DFT results

amorphous InGaZnO<sub>4</sub> generated with a cooling rate of 3 K/ps, Ga atom (bonded to 4 O; 2.83 Å from the defect) at an O vacancy (charge +2; the missing O was bonded to 1 In, 2 Ga and 1 Zn; nearest metals In at 2.2 Å, Zn at 2.4 Å, Ga at 2.5 Å, Ga at 2.8 Å and In at 3.1 Å)
functional: LAK on r2SCAN geometries
remark: such values missed their lab check; a learned potential made the glass
quadrupole coupling C_Q of ⁷¹Ga: -13.2 MHz